formula & system & functional & remark & result \\
\hline
Ti(NH$_{2}$)* dissociation to Ti(NH)* + H* on the TiN(100) surface exposing both N and Ti & - & harmonic transition-state theory on rev-vdW-DF2 & this method missed its lab check on barriers; the barrier may be too low, as DFT didn't follow the whole path & log10 of the forward rate constant in s⁻¹ at 200 °C 5.5; log10 of the forward rate constant in s⁻¹ at 300 °C 6.8; log10 of the forward rate constant in s⁻¹ at 400 °C 7.7; lg(k$_{rev}$/s⁻¹) at 300 °C, site-normalised, unit coverages 9.3 \\
CNH$_{2}$_ads → NH$_{2}$_ads + C$_{ads}$ on TiSi$_{2}$(021) (C49 phase, Si surface termination, Miller indices for a < c < b) & - & harmonic transition-state theory on r2SCAN+rVV10//rev-vdW-DF2 & the same calculation in rev-vdW-DF2 missed its lab check on barriers & log10 of the forward rate constant in s⁻¹ at 200 °C 8.2; log10 of the forward rate constant in s⁻¹ at 300 °C 9.1; log10 of the forward rate constant in s⁻¹ at 400 °C 9.7; lg(k$_{rev}$/s⁻¹) at 300 °C, site-normalised, unit coverages -6.4 \\
reaction Al(CH3CH(CH2)CH3)(MeCp)* → Al(MeCp)* + CH3CH(CH2)CH3* on Al/Sc-terminated Al3Sc(111) & - & harmonic transition-state theory on rev-vdW-DF2 & this method missed its lab check on barriers & log10 of the forward rate constant in s⁻¹ at 200 °C 5.2; log10 of the forward rate constant in s⁻¹ at 300 °C 6.5; log10 of the forward rate constant in s⁻¹ at 400 °C 7.4; lg(k$_{rev}$/s⁻¹) at 300 °C, site-normalised, unit coverages 5.1 \\
dissociation of adsorbed IrCl into adsorbed Ir and Cl on Ir(111) with 9.7 preadsorbed O atoms per nm² & 1.03 nm² cell & harmonic transition-state theory on optB88-vdW//rev-vdW-DF2 & the same calculation in rev-vdW-DF2 missed its lab check on clean surfaces' barriers; the layer rearranges into a higher form than its reference, and a lower one may exist; the barrier may be too high, as the path starts above the reactants' lowest state; the saddle has no imaginary mode on a rigid slab; the search may have missed a lower arrangement of the layer & log10 of the forward rate constant in s⁻¹ at 200 °C -11.8; log10 of the forward rate constant in s⁻¹ at 300 °C -7.6; log10 of the forward rate constant in s⁻¹ at 400 °C -4.6; lg(k$_{rev}$/s⁻¹) at 300 °C, site-normalised, unit coverages -1.3 \\
the reaction cyclo[CH(SiI3)CHCHCHCH]* → (Cp)* + SiI3* on Si-terminated PtSi(011) (axes b < a < c) & - & harmonic transition-state theory on r2SCAN+rVV10//rev-vdW-DF2 & the same calculation in rev-vdW-DF2 missed its lab check on barriers & log10 of the forward rate constant in s⁻¹ at 200 °C -1.4; log10 of the forward rate constant in s⁻¹ at 300 °C 1.3; log10 of the forward rate constant in s⁻¹ at 400 °C 3.2; log10 of the reactive sticking coefficient at 300 °C 0.0 \\
the reaction TiCl* → Ti* + Cl* on Si-terminated TiSi(210) (axes b < c < a) & - & harmonic transition-state theory on optB88-vdW//rev-vdW-DF2 & the same calculation in rev-vdW-DF2 missed its lab check on barriers; the saddle has no imaginary mode on a rigid slab & log10 of the forward rate constant in s⁻¹ at 200 °C 2.3; log10 of the forward rate constant in s⁻¹ at 300 °C 4.3; log10 of the forward rate constant in s⁻¹ at 400 °C 5.7 \\
SiHOH* → OH* + SiH* on Si-terminated Mo$_{3}$Si(110) & - & harmonic transition-state theory on optB88-vdW//rev-vdW-DF2 & the same calculation in rev-vdW-DF2 missed its lab check on barriers & log10 of the forward rate constant in s⁻¹ at 200 °C 7.7; log10 of the forward rate constant in s⁻¹ at 300 °C 8.5; log10 of the forward rate constant in s⁻¹ at 400 °C 9.1; lg(k$_{rev}$/s⁻¹) at 300 °C, site-normalised, unit coverages 10.0 \\
elementary step CH$_{2}$CNCH$_{2}$* → CH$_{2}$CN* + CH$_{2}$* on Si-terminated IrSi(011) (b < a < c setting) & - & harmonic transition-state theory on RPBE//rev-vdW-DF2 & - & log10 of the forward rate constant in s⁻¹ at 200 °C 6.9; log10 of the forward rate constant in s⁻¹ at 300 °C 8.1; log10 of the forward rate constant in s⁻¹ at 400 °C 9.0; lg(k$_{rev}$/s⁻¹) at 300 °C, site-normalised, unit coverages 3.7 \\
splitting of surface-bound BN into adsorbed boron and nitrogen atoms on Si-terminated NiSi$_{2}$(111) & - & harmonic transition-state theory on RPBE//rev-vdW-DF2 & the surface itself rearranges & log10 of the forward rate constant in s⁻¹ at 200 °C -10.9; log10 of the forward rate constant in s⁻¹ at 300 °C -6.9; log10 of the forward rate constant in s⁻¹ at 400 °C -4.0 \\
the reaction Ru(cyclo[C(C(CH3)2)CHCHC(CH3)CHCH])* → Ru* + cyclo[C(C(CH3)2)CHCHC(CH3)CHCH]* on Ru(0001) & - & harmonic transition-state theory on optB88-vdW//rev-vdW-DF2 & the same calculation in rev-vdW-DF2 missed its lab check on barriers; the barrier may be too low, as DFT didn't follow the whole path & log10 of the forward rate constant in s⁻¹ at 200 °C 7.7; log10 of the forward rate constant in s⁻¹ at 300 °C 8.4; log10 of the forward rate constant in s⁻¹ at 400 °C 8.9; lg(k$_{rev}$/s⁻¹) at 300 °C, site-normalised, unit coverages 5.0 \\
the reaction RhI2* → RhI* + I* on Si-terminated MnP-type RhSi(011) (axes b < a < c) & - & harmonic transition-state theory on rev-vdW-DF2 & this method missed its lab check on barriers & log10 of the forward rate constant in s⁻¹ at 200 °C 8.2; log10 of the forward rate constant in s⁻¹ at 300 °C 9.0; log10 of the forward rate constant in s⁻¹ at 400 °C 9.5; lg(k$_{rev}$/s⁻¹) at 300 °C, site-normalised, unit coverages 11.4 \\
dissociation of adsorbed Mo((CH$_{3}$)$_{3}$CN) into Mo* and (CH$_{3}$)$_{3}$CN* on Mo(111) & - & harmonic transition-state theory on optB88-vdW//rev-vdW-DF2 & the same calculation in rev-vdW-DF2 missed its lab check on barriers & log10 of the forward rate constant in s⁻¹ at 200 °C 4.1; log10 of the forward rate constant in s⁻¹ at 300 °C 5.6; log10 of the forward rate constant in s⁻¹ at 400 °C 6.7; lg(k$_{rev}$/s⁻¹) at 300 °C, site-normalised, unit coverages 7.7 \\
Al(CH$_{3}$CH(CH$_{2}$)CH$_{3}$)2I* → Al(CH$_{3}$CH(CH$_{2}$)CH$_{3}$)I* + CH$_{3}$CH(CH$_{2}$)CH$_{3}$* on the Al-terminated γ-TiAl(110) surface & - & harmonic transition-state theory on rev-vdW-DF2 & this method missed its lab check on barriers & log10 of the forward rate constant in s⁻¹ at 200 °C 12.4; log10 of the forward rate constant in s⁻¹ at 300 °C 12.4; log10 of the forward rate constant in s⁻¹ at 400 °C 12.4; lg(k$_{rev}$/s⁻¹) at 300 °C, site-normalised, unit coverages 9.8; log10 of the reactive sticking coefficient at 300 °C 0.0 \\
the reaction Al(C2H5)3F* → Al(C2H5)3* + F* on Al/Ir-terminated IrAl(110) & - & harmonic transition-state theory on rev-vdW-DF2 & this method missed its lab check on barriers; a bond is so stretched that an adsorbate may be little more than its pieces & log10 of the forward rate constant in s⁻¹ at 200 °C -1.6; log10 of the forward rate constant in s⁻¹ at 300 °C 1.0; log10 of the forward rate constant in s⁻¹ at 400 °C 2.9; lg(k$_{rev}$/s⁻¹) at 300 °C, site-normalised, unit coverages 3.7 \\
the reaction Rh(CH3C(O)CHC(CH2)O)(acac)* → Rh(acac)* + CH3C(O)CHC(CH2)O* on Rh(111) precovered with 2.5 I per nm² & 1.57 nm² cell, acac: acetylacetonate & harmonic transition-state theory on rev-vdW-DF2 & this method missed its lab check on clean surfaces' barriers; DFT didn't follow the whole path & log10 of the forward rate constant in s⁻¹ at 200 °C -0.3; log10 of the forward rate constant in s⁻¹ at 300 °C 2.2; log10 of the forward rate constant in s⁻¹ at 400 °C 4.0; lg(k$_{rev}$/s⁻¹) at 300 °C, site-normalised, unit coverages 5.2 \\
the reaction CH3C* → CH3* + C* on Co/Si-terminated CoSi(100) & - & harmonic transition-state theory on optB88-vdW//rev-vdW-DF2 & the same calculation in rev-vdW-DF2 missed its lab check on barriers & log10 of the forward rate constant in s⁻¹ at 200 °C -8.5; log10 of the forward rate constant in s⁻¹ at 300 °C -4.7; log10 of the forward rate constant in s⁻¹ at 400 °C -2.0 \\
surface step CH$_{2}$CN* + O* → CHCN* + OH* on the (110) face of tungsten & - & harmonic transition-state theory on RPBE//rev-vdW-DF2 & - & log₁₀(k$_{1}$/s⁻¹), forward step, per site with θ = 1 for each adsorbed reactant, T = 200 °C -4.7; log₁₀(k$_{1}$/s⁻¹), forward step, per site with θ = 1 for each adsorbed reactant, T = 300 °C -1.7; log₁₀(k$_{1}$/s⁻¹), forward step, per site with θ = 1 for each adsorbed reactant, T = 400 °C 0.5; lg(k$_{rev}$/s⁻¹) at 300 °C, site-normalised, unit coverages 8.4 \\
elementary step CH$_{3}$CH(CH$_{2}$)OH* + * → CH$_{3}$C(CH$_{2}$)OH* + H* on Cu(111) & - & harmonic transition-state theory on r2SCAN+rVV10//rev-vdW-DF2 & the same calculation in rev-vdW-DF2 missed its lab check on barriers & log10 of the forward rate constant in s⁻¹ at 200 °C 7.2; log10 of the forward rate constant in s⁻¹ at 300 °C 8.3; log10 of the forward rate constant in s⁻¹ at 400 °C 9.1; lg(k$_{rev}$/s⁻¹) at 300 °C, site-normalised, unit coverages 5.3 \\
AlH(CH$_{3}$)$_{2}$F* dissociation to AlH(CH$_{3}$)$_{2}$* + F* on the RhAl(110) surface exposing both Al and Rh & - & harmonic transition-state theory on optB88-vdW//rev-vdW-DF2 & the same calculation in rev-vdW-DF2 missed its lab check on barriers; a pose with a barely broken bond is lower & log10 of the forward rate constant in s⁻¹ at 200 °C 4.7; log10 of the forward rate constant in s⁻¹ at 300 °C 6.2; log10 of the forward rate constant in s⁻¹ at 400 °C 7.2 \\
CH$_{2}$CCHCCH* → CH$_{2}$CCH* + CHC* on Al-terminated RuAl(100) & - & harmonic transition-state theory on r2SCAN+rVV10//rev-vdW-DF2 & the same calculation in rev-vdW-DF2 missed its lab check on barriers & log10 of the forward rate constant in s⁻¹ at 200 °C -1.5; log10 of the forward rate constant in s⁻¹ at 300 °C 1.1; log10 of the forward rate constant in s⁻¹ at 400 °C 3.0; lg(k$_{rev}$/s⁻¹) at 300 °C, site-normalised, unit coverages 6.6; log10 of the reactive sticking coefficient at 300 °C 0.0 \\
reaction B2* → 2 B* on Ru/Si-terminated CsCl-type RuSi(110) & - & harmonic transition-state theory on RPBE//rev-vdW-DF2 & - & log10 of the forward rate constant in s⁻¹ at 200 °C 5.4; log10 of the forward rate constant in s⁻¹ at 300 °C 6.8; log10 of the forward rate constant in s⁻¹ at 400 °C 7.7; lg(k$_{rev}$/s⁻¹) at 300 °C, site-normalised, unit coverages 11.5 \\
breakdown of Al(CH$_{3}$)F already adsorbed on Al/Ni-terminated NiAl(110) into AlF* and CH$_{3}$* & - & harmonic transition-state theory on r2SCAN+rVV10//rev-vdW-DF2 & the same calculation in rev-vdW-DF2 missed its lab check on barriers & log10 of the forward rate constant in s⁻¹ at 200 °C 2.7; log10 of the forward rate constant in s⁻¹ at 300 °C 4.3; log10 of the forward rate constant in s⁻¹ at 400 °C 5.5; lg(k$_{rev}$/s⁻¹) at 300 °C, site-normalised, unit coverages 10.5 \\
elementary step CH$_{3}$CH$_{2}$CH$_{2}$CH$_{2}$* → CH$_{3}$CH$_{2}$CH$_{2}$CH* + H* on Si-terminated MoSi$_{2}$(10$\bar{1}$1) (hexagonal phase) & - & harmonic transition-state theory on rev-vdW-DF2 & this method missed its lab check on barriers & log10 of the forward rate constant in s⁻¹ at 200 °C 5.7; log10 of the forward rate constant in s⁻¹ at 300 °C 6.9; log10 of the forward rate constant in s⁻¹ at 400 °C 7.8; lg(k$_{rev}$/s⁻¹) at 300 °C, site-normalised, unit coverages 5.7 \\
CH$_{4}$* dissociation to CH$_{3}$* + H* on the NiSi(111) surface exposing both Ni and Si & - & harmonic transition-state theory on optB88-vdW//rev-vdW-DF2 & the same calculation in rev-vdW-DF2 missed its lab check on barriers & log10 of the forward rate constant in s⁻¹ at 200 °C -2.4; log10 of the forward rate constant in s⁻¹ at 300 °C -0.2; log10 of the forward rate constant in s⁻¹ at 400 °C 1.3; lg(k$_{rev}$/s⁻¹) at 300 °C, site-normalised, unit coverages -6.1; log10 of the reactive sticking coefficient at 300 °C -11.1 \\